Computed values

amorphous Ta₂N with one added Al atom, relaxed from the largest voids, site-averaged
functional: DFT-r2SCAN
remark: a learned potential made the glass
atoms-in-molecules (AIM) charge on Al in its relaxed site: 1.17 e
Bader volume of Al at rest: 9.5 Å3
local magnetic moment of Al in the relaxed position: 0.0 Bohr magnetons
separation of the aluminum atom from its closest neighbor in the relaxed state: 1.99 Å

sapphire (Al₂O₃), H–vacancy defect pair (Hᵢ–V_O), charge +1, atom: Al with 5 O at 1.84 to 1.95 Å and 1 H at 1.91 Å, 1.9 Å from the defect
functional: DFT-r2SCAN
remark: the H fills the vacancy
ground-state Bader charge of Al: 2.49 e
change in Al Bader charge relative to the perfect crystal: -0.02 e

pristine RuAl (110) facet, surface Al atom (bonded to 6 Ru and 3 Al, and to C and Mo of the adsorbate; level with the adsorbate-free surface's top heavy atom; one of 2 alike) beside intact adsorbed Mo(CO)6, adsorption density 1.00 nm⁻²
functional: r2SCAN on r2SCAN+rVV10 geometries
remark: at best metastable, as a reacted form is lower
Bader charge on Al in the ground state: 1.88 e
Bader charge of Al with the core hole (hole charge included): 0.47 e
spread of initial-state Al 2p3/2 binding-energy shifts over like sites (maximum minus minimum): 0.22 eV

an extra Al atom in amorphous Cu50Ta50, relaxed from the largest voids, mean over sites
functional: DFT-r2SCAN
remark: a learned potential made the glass
QTAIM charge of Al at the saddle point of the hop with the smallest migration barrier: 1.38 e
V_Bader(Al) at the lowest-barrier saddle point: 8.2 Å3
magnetic moment on Al at the transition state for the lowest-energy-barrier hop: 0.0 Bohr magnetons
shortest interatomic distance to Al at the saddle point of the minimum-barrier jump: 2.29 Å

pristine NiAl (110) facet, surface Al atom (bonded to 6 Ni and 3 Al, and to F of the adsorbate; 0.2 Å above the adsorbate-free surface's top heavy atom; one of 4 alike) beside intact adsorbed MoF6, adsorption density 1.08 nm⁻²
functional: r2SCAN on r2SCAN+rVV10 geometries
remark: partly dissociated, with a bond stretched by over 18%
Bader charge on Al in the ground state: 1.85 e
Bader charge of Al with the core hole (hole charge included): 0.48 e
spread of initial-state Al 2p3/2 binding-energy shifts over like sites (maximum minus minimum): 0.08 eV

amorphous Al₂O₃ sandwiched between W(110) electrodes with 6.2 additional O atoms/nm², Al atom (bonded to 5 O at 1.82 to 2.02 Å; 4.6 Å into the amorphous Al2O3 from the electrode's outer plane) in a stack
functional: DFT-r2SCAN
remark: one small model of the interface; the stack has a lower, rebuilt form
Bader charge on Al in the ground state: 2.60 e
electron gain on the core-hole atom in bands within about 1 eV of the Fermi level: 0.07

pristine AlN (101̄0) facet, surface Al atom (bonded to 3 N, and to Cl of the adsorbate; level with the adsorbate-free surface's top heavy atom) beside intact adsorbed AlMe2Cl, adsorption density 1.08 nm⁻²
functional: r2SCAN on r2SCAN+rVV10 geometries
remark: at best metastable, as a reacted form is lower
Bader charge on Al in the ground state: 2.38 e
Bader charge of Al with the core hole (hole charge included): 2.62 e

Ru(0001) slab with an ordered (2×2) overlayer of O adatoms in threefold hcp positions (¼ monolayer), Al atom (in CH3Al; bonded to C, and to O and 2 Ru of the surface) of reacted AlHMe2 (split into CH4Al (on O and Ru) and CH3 (on Ru)), adsorption density 0.99 nm⁻²
functional: r2SCAN on r2SCAN+rVV10 geometries
remark: other products may be lower
Bader charge on Al in the ground state: 2.18 e
Bader charge of Al with the core hole (hole charge included): 1.60 e
adsorbate's uptake of Bader electrons in response to core ionisation (overstates the charge transfer): 1.41